Y3Pt4Ga4 in No. 71 was studied in DFT (r2SCAN), where its electric field gradient (EFG) Vzz at gallium nuclei equals 4.96 ×10²¹ V/m², its EFG asymmetry (Ga) equals 0.31, its Ga quadrupolar coupling constant CQ (absolute value) equals 20.5 MHz and its highest Ga NQR frequency equals 10.4 MHz.
Within hybrid DFT (HSE06), Fr3Na(O2)4 in I-42m is found to have a calculated band-gap energy of 2.51 eV.
Within DFT (r2SCAN), Ba2Zr2O5 in No. 74 is found to have a wavelength of the dip in reflectivity of 600 nm and a dip reflectivity R_dip of 13 %.
PbCd2ZnF8 in P2/m was studied in DFT (r2SCAN), where its me* along a equals 0.74 m0, its me*[010] equals 0.76 m0 and its conduction-band effective mass along c equals 1.8 m0.